First-principles data

Crystal; Case; Theory; Remark; Shift in adsorption energy vs. the clean surface (positive if weaker) [eV]
CH₃CH₂O adsorbed on the Ru(0001) surface at an ethylbenzene precoverage of 1.3 nm⁻²; 1.59 nm² cell, PhEt: ethylbenzene; optB88-vdW//rev-vdW-DF2; "the same calculation in rev-vdW-DF2 missed its lab check on clean surfaces; the clean surface's cell may differ in width"; 0.15
CH3 adsorbed on Mo(110) precovered with 2.3 (Cp) per nm²; 1.75 nm² cell; rev-vdW-DF2; "this method missed its lab check on clean surfaces; the clean surface's cell may differ in width"; 0.04